Simulation summary

Formula & Space group & Case & Method & Remark & Result \\
\hline
fcc-Rh bicrystal with interstitial C at the asymmetric Σ27 (1 4̄ 1)/(1̄1 4̄ 5) interface, 35.4° misorientation & - & site ranked 41 of 129 from the most stable by a learned potential, 1.09 solute atoms per nm² & r2SCAN meta-GGA & not checked against measurements & E_seg relative to the most stable site in bulk Rh (negative if bound) -0.49 eV \\
gas-phase silylation Ru(C2H5)Cp(CO)2 + Si2H6 → Ru(SiH3)Cp(CO)2 + SiH3CH2CH3 & - & - & r2SCAN-D4//ωB97X-D3(BJ) & not checked against measurements & enthalpy of reaction at 298 K -111.5 kJ mol⁻¹ \\
O-deficient Sn-doped monoclinic ZrO₂ (P21/c), 6.25% of cations replaced by Sn and 1.56% of O sites vacant without charge compensation & - & stress-free, one quasi-random Zr30Sn2O63 cell & r2SCAN+rVV10 & - & mean Sn charge state from Bader partitioning, positive for electron loss 2.04 e; mean Zr charge state from Bader partitioning, positive for electron loss 2.68 e; mean O charge state from Bader partitioning, positive for electron loss -1.34 e \\
hydroxylated m-HfO₂(1̄11) (2.3 terminal OH nm⁻², 2.3 bridging OH nm⁻²) & - & reaction O-H* + O-HfI3* → (O)2HfI2* + HI (later ligand exchange; following O-H* + HfI4 → O-HfI3* + HI; the grafted Hf is bonded to two O and one OH of the surface), 1.31 nm² cell & r2SCAN+rVV10 & - & Bader charge of reacting O (TS) -1.24 e; Bader charge of reacting H (TS) 0.10 e; Bader charge of reacting I (TS) -0.07 e \\
substitutional Sn on the N site (Sn_N) in freestanding monolayer h-BN & - & - & rev-vdW-DF2 & such values missed their lab check & (1+/0) charge transition level above the VBM 0.68 eV; CTL (+1/0) w.r.t. vacuum -5.30 eV; acceptor ionization energy (0/1-) 2.87 eV; CTL (0/-1) w.r.t. vacuum -3.10 eV \\
gas-phase dissociation thd → (CH3)3CCCHC(O)C(CH3)3 + O & - & parent molecule: the neutral radical of the 2,2,6,6-tetramethyl-3,5-heptanedionato ligand & B2GP-PLYP-D3(BJ)//ωB97X-D3(BJ) & not checked against measurements & bond strength (BDE, 0 K) 5.21 eV \\
Au_S defect in a free-standing 1T-HfS₂ monolayer & - & - & r2SCAN+rVV10 + SOC & a shallow level, mostly set by the cell's size; depends on the cell's size; such values missed their lab check & (1+/0) charge transition level above the VBM 1.35 eV; donor ionization energy (1+/0) 0.21 eV; CTL (+1/0) w.r.t. vacuum -5.29 eV \\
copper & Fm3̄m, no. 225 & (3 3 1̄) face, unreconstructed, vicinal to (110) & DFT (PBEsol) & not checked against measurements & surface energy σ 1.9 J m-2 \\
stepped Si(001)-2x1:H surface, SB steps, no rebonding at the edge & - & reaction SiH3(g) + H* → SiH4(g) (abstraction by a radical) at a surface Si atom at a step's edge, 4.73 nm² cell & HSE06-D3(BJ)//r2SCAN+rVV10 with a ωB97M-V cluster correction & r2SCAN+rVV10 missed its lab check on barriers; a barrierless path may exist & ΔETS with reactants at infinite separation as reference -0.15 eV; reverse reaction barrier relative to the adsorbed product state 0.72 eV \\
Ir(211): cyclo[CCH₂CH₂CHCHCH₂CH₂CH]* → cyclo[CCH₂CH₂CCHCH₂CH₂CH]* + H* & - & - & RPBE//rev-vdW-DF2 & not checked against measurements & reaction energy at infinite separation of the adsorbed species -0.25 eV \\
amorphous InGaZnO₄ (a-InGaZnO₄) & - & Ga atom (with a share of the trapped electrons; neighbours O at 1.93, 1.94 and 2.05 Å; nearest metal Zn at 2.70 Å; 1.95 Å from the defect) at an O vacancy holding one H (charge -1; as H on metal; the missing O was bonded to 1 In, 2 Ga and 1 Zn; nearest metals Ga at 2.0 Å, Zn at 2.0 Å, Ga at 2.2 Å, In at 2.4 Å and Zn at 3.3 Å) & LAK on r2SCAN geometries & such values missed their lab check; a learned potential made the glass; it may ionize in a larger cell; metals trap two of the electrons, and in HSE06 such forms are almost never as stable as charge +1 & C_Q (e²qQ/h) of ⁷¹Ga 30.9 MHz; asymmetry parameter η of the electric field gradient tensor 0.44 \\
amorphous In-Ga-Zn-O (In:Ga:Zn = 2:3:1) & - & O atom (bonded to 2 Ga and 1 Zn; 2.38 Å from the defect) at an O vacancy holding two H (charge +2; as one H on metal and a hydroxyl; the missing O was bonded to 1 In and 2 Ga; nearest metals Ga at 2.0 Å, In at 2.0 Å, Ga at 2.5 Å, Zn at 3.5 Å and Ga at 3.5 Å) & HSE06 on r2SCAN geometries & such values missed their lab check; a learned potential made the glass & NQCC C_Q for ¹⁷O 5.55 MHz \\
unmodified GaN (101̄0) surface & - & ordered monolayer of the thiol C12H26S (R-SH → RS* + H*, R = dodecyl, H* on a surface anion), 2.43 molecules per nm², 2 per cell & r2SCAN+rVV10 on rev-vdW-DF2 geometries & this kind of calculation missed its lab check; such changes were mostly too negative & vacuum level shift ΔE_vac on coating, excluding band bending -0.30 eV \\
free pair of neutral chromium and gold atoms & - & lowest electronic state found, head-on collision, by centre-of-mass energy & scalar-relativistic r2SCAN & not checked against measurements & distance of closest approach r0 at E = 1000 eV 0.647 Å; distance of closest approach r0 at E = 3000 eV 0.4657 Å \\
amorphous In-Ga-Zn-O (In:Ga:Zn = 1:3:6) & - & Ga atom (bonded to 5 O; 2.33 Å from the defect) at interstitial H (charge +1; as a hydroxyl; nearest metals Ga at 2.3 Å, Zn at 2.5 Å, In at 2.6 Å, In at 2.9 Å and Ga at 2.9 Å) & r2SCAN meta-GGA & such values missed their lab check; a learned potential made the glass & C_Q (e²qQ/h) of ⁷¹Ga 14.6 MHz; asymmetry parameter η of the electric field gradient tensor 0.82 \\
the gas-phase dissociation NbO(OH)2⁻ → NbO(OH)⁻ + OH & - & - & ωB97M-V//ωB97X-D3(BJ) & not checked against measurements; a ground state's spin is unsure & D(0 K) 5.23 eV \\
TiN (100), bare & - & reaction MeSH → CH3S* + H* (by C-H scission, with the H going to the surface's N; MeSH = methanethiol), 1.16 nm² cell & r2SCAN+rVV10 & - & q_Bader of the reacting Ti atom at the transition state 1.86 e; q_Bader of the reacting N atom at the transition state -1.74 e; q_Bader of the reacting C atom at the transition state -0.41 e; q_Bader of the reacting H atom at the transition state 0.35 e \\
the aqueous conversion of [Ga(C6H5O7)(H2O)3] (octahedral, singlet, ligand bound by 1 alcohol O and 2 carboxyl O, protonated at carboxyl O) to [Ga(C6H6O7)(OH)(H2O)] (trigonal bipyramidal, singlet, ligand bound by 1 alcohol OH and 2 carboxyl O, protonated at carboxyl O and coordinated alcohol O) & - & balanced by liquid water; ligand, in any protonation state: citrate & LC-ωPBE-D3(BJ)/SMD//B3LYP-D4 with no outer waters & not checked against measurements & standard Gibbs energy change at 25 °C 16.8 kJ mol⁻¹ \\
dipolar dissociation (DD) channel e⁻ + HfOF₂ → F⁻ + [HfOF]⁺ + e⁻ (gas phase) & - & - & r2SCAN-D4//ωB97X-D3(BJ) & not checked against measurements & thermochemical onset at 0 K 10.85 eV \\
Y-doped wurtzite Al₀.₇₅Sc₀.₂₅N with Y on 16.7% of cation sites & - & (0001) film at -3% biaxial strain, one quasi-random Al28Sc12Y8N48 cell, lowest unconstrained path found for polarization reversal in 48 formula units & r2SCAN+rVV10 & - & transition-state cell volume normalised by the number of cation sites 24.54 Å3; saddle-point c/a ratio 1.650; calculated bandgap (at the transition state) 3.2 eV \\
polar orthorhombic (Pca21) ZrO2 with uncompensated vacancies on 6.25% of the O sites & - & stress-free, Zr32O60 cell, uniform polarization reversal through the tetragonal structure & r2SCAN+rVV10 & - & transition-state cell volume normalised by the number of cation sites 33.81 Å3; calculated bandgap (at the transition state) 1.3 eV \\
gas-phase reaction SnEt4 + H2O → SnEt3(OH) + C2H6 & - & - & ωB97M-V//PBE0-D3(BJ) & not checked against measurements & reaction enthalpy at 298 K -53.8 kJ mol⁻¹; Gibbs free energy change of the reaction at 298 K and 1 bar -61 kJ mol⁻¹; Gibbs free energy change of the reaction at 500 K and 1 bar -67 kJ mol⁻¹; Gibbs free energy change of the reaction at 700 K and 1 bar -72 kJ mol⁻¹ \\
2H-WS2 & P63/mmc & Ga on W's site & G0W0 from r2SCAN + r2SCAN+rVV10 relaxation energies & a lower state may be missing; a doubtful quasiparticle; not converged with the cell's size; not checked against measurements & acceptor ionization energy (0/1-) 0.56 eV \\
charge-compensated Ba-doped tetragonal HfO₂ (P42/nmc) with Ba on 3.12% of cation sites and vacancies on 1.56% of O sites & - & clamped to the polar phase's (111) plane at +3% biaxial strain, in its own lowest orientation, one quasi-random Hf31BaO63 cell & r2SCAN+rVV10 & the tetragonal cell is distorted, and is tetragonal only on average & volume per cation 34.34 Å3; σin-plane, mean (+ tensile, − compressive) 4.0 GPa \\
initially clean NiO(100) with 2.9 nm⁻² of O replaced, each by 2 Cl & - & 1.38 nm² cell & r2SCAN+rVV10 & a rebuilt layer, which a real surface needn't reach & ΔE_vac vs. the unmodified surface (referenced to the potential deep in the slab) 1.59 eV \\
MoO(HCl)(NH) adsorbed on Mo/N-terminated β-Mo2N(001) & - & - & rev-vdW-DF2 & some starts fell apart, so it may be short-lived & shortest bond from adsorbate Mo to surface Mo 2.66 Å; shortest N–Mo bond length between adsorbate and surface 2.07 Å; shortest O–Mo bond length between adsorbate and surface 1.99 Å; Mo–Cl bond length in the adsorbate 2.72 Å; Cl–H bond length in the adsorbate 1.29 Å; Mo–N bond length in the adsorbate 1.92 Å \\
free pair of neutral bromine and indium atoms & - & lowest electronic state found, head-on collision, by centre-of-mass energy & scalar-relativistic PBE0 & not checked against measurements & distance of closest approach r0 at E = 1 eV 1.883 Å; distance of closest approach r0 at E = 3 eV 1.812 Å; distance of closest approach r0 at E = 10 eV 1.652 Å; distance of closest approach r0 at E = 30 eV 1.432 Å; distance of closest approach r0 at E = 100 eV 1.151 Å; distance of closest approach r0 at E = 300 eV 0.911 Å \\
gas-phase electron-impact dissociative ionization InH₂(NH₃) + e⁻ → NH₃⁺ + InH₂ + 2e⁻ & - & - & CCSD(T)//ωB97X-D3(BJ) & not checked against measurements & thermochemical onset at 0 K 10.73 eV \\
amorphous In-Ga-Zn-O (In:Ga:Zn = 5:1:6) & - & Zn atom (neighbours O at 1.87, 1.89 and 1.99 Å; nearest metal Zn at 2.66 Å; 2.62 Å from the defect) at an O vacancy (charge +2; the missing O was bonded to 2 In and 2 Zn; nearest metals In at 2.5 Å, Zn at 2.6 Å, Zn at 2.6 Å, Zn at 2.6 Å and In at 2.7 Å) & r2SCAN ΔSCF & not checked against measurements; a learned potential made the glass; without the cell's charged background, about 0.2 eV higher per unit of positive charge & ΔBE(Zn 2p) relative to the Zn mean in the defect-free film 0.90 eV \\
wurtzite Al0.67Sc0.33N with P on 8.33% of the anion sites & - & stress-free, one quasi-random Al32Sc16P4N44 cell, uniform polarization reversal through the layered hexagonal structure & HSE06 on r2SCAN+rVV10 geometries & not checked against measurements & energy barrier for polarization reversal 193.2 meV per formula unit \\
the gas-phase dissociative ionization e⁻ + GaF3(NHMe2) → GaF3 + HNMe2⁺ + 2 e⁻ & - & - & ωB97M-V//ωB97X-D3(BJ) & not checked against measurements & thermochemical onset at 0 K 10.02 eV \\
Re (0001) surface, no adsorbates & - & etch step NF3(g) → F (on 1 Re) + NF2 (on 1 Re) (NF3 breaking its N-F bond), 1.05 nm² cell & r2SCAN+rVV10 & not checked against measurements & pre-reaction adsorption energy, negative for a bound state -0.60 eV; reaction energy referenced to the separated reactants -3.12 eV \\